{"formula": "α-cristobalite SiO2(101) with 4.9 single silanols per nm²", "case": "band of the antisymmetric Sn-O stretch of OH bonded to Sn (one mode per cell) at the reacting site before the step Sn-O-H* + HfCl4 → Sn-O-HfCl3* + HCl (earlier: SnCl4 binds at O-H and loses Cl as HCl, then H2O replaces the grafted group's Cl with OH, releasing HCl (three times)), 1.6 nm² cell", "xc": "r2SCAN+rVV10", "remark": "not checked against measurements", "I_IR per cell (E ⊥ surface) [km/mol]": 2.6}